compound	space group	system	method	strain energy [meV per atom]	average in-plane normal stress (+ tensile, − compressive) [GPa]
ordered InP$_{0.5}$Sb$_{0.5}$	P3m1, No. 156	(10-10) biaxial strain, ε = -2.4%	SevenNet-0 (machine-learned potential)	6.141	-1.311